Simulation summary

| crystal | system | functional | remark | difference in gas-referenced transition-state energy between the covered and clean surfaces (covered − clean) [eV] |
|---|---|---|---|---|
| the reaction N2O* → N2* + O* on Ru(0001) precovered with 0.6 cymene per nm² | 1.59 nm² cell, cymene: p-cymene | r2SCAN+rVV10//rev-vdW-DF2 | the same calculation in rev-vdW-DF2 missed its lab check on clean surfaces' barriers; the clean surface's value is doubtful; the clean surface's cell may differ in width | 0.04 |
| N abstraction from N2O* to give NO* and N* on Mo(110) bearing 1.7 PhEt per nm² | 1.75 nm² cell, PhEt: ethylbenzene | optB88-vdW//rev-vdW-DF2 | the same calculation in rev-vdW-DF2 missed its lab check on clean surfaces' barriers; the search may have missed a lower arrangement of the layer; the clean surface's cell may differ in width; the clean surface's value is doubtful | -0.11 |
| elementary step HCOOH* ⟶ COOH* + H* on a Rh(111) surface precovered with hexafluoroacetylacetonate at 1.3 nm⁻² | 1.57 nm² cell, hfac: hexafluoroacetylacetonate | optB88-vdW//rev-vdW-DF2 | the same calculation in rev-vdW-DF2 missed its lab check on clean surfaces' barriers; the clean surface's value is doubtful; the clean surface's cell may differ in width | -0.15 |
| the reaction Ir(EtCp)(chd)* → Ir(cyclo[C(CHCH3)CHCHCHCH])(chd)* + H* on Ir(211) precovered with 5.5 H per nm² | 1.82 nm² cell, chd: 1,3-cyclohexadiene | r2SCAN+rVV10//rev-vdW-DF2 | the same calculation in rev-vdW-DF2 missed its lab check on clean surfaces' barriers; the clean surface's value is doubtful | 1.84 |